Task: estimate the r2SCAN result for three-coordinated Si bonded to one Ge, one O and one Si near the interface of HfO<sub>2</sub>/SiO<sub>2</sub> on Si<sub>0.75</sub>Ge<sub>0.25</sub>(001) biaxially strained to Si (0.6 Å into the Si0.75Ge0.25 from interface 1, the upper (001) face of Si0.75Ge0.25 against SiO2, total charge -1, reaction: Si-H + H in a bond of the channel → bare Si + H2) (remark: one path at one site in one model; the bonds that change differ from those named; an end point may not be fully relaxed; the same calculation in HSE06 missed its lab check).
Answer: energy of the initial state relative to the neutral dangling bond alone, H2 in the gas and an electron at the conduction edge of Si0.75Ge0.25 1.01 eV